Computed values

DFT (PBEsol) gives cubic ZnS (F-43m) (same cell size and shape as ZnSe) an average nearest-neighbour interatomic distance of 2.443 Å and an average S-site bond length (4 nearest neighbors) of 2.443 Å.